DFT results

According to HSE, Ca1 La1 Ru2 Sn2 (space group No. 99) has a bulk elastic modulus of 71 GPa. At the rVV10 level, Br2 Cl4 In1 Sc1 (space group No. 5) shows a bulk elastic modulus of 18 GPa. According to PET-OMat-S+D3(BJ) (machine-learned potential), Be2HgZnSe4 (space group P3m1) has a bulk elastic modulus of 63 GPa. At the GGA-PBEsol level, B6 P5 Sb1 (space group No. 157) shows a bulk elastic modulus of 157 GPa.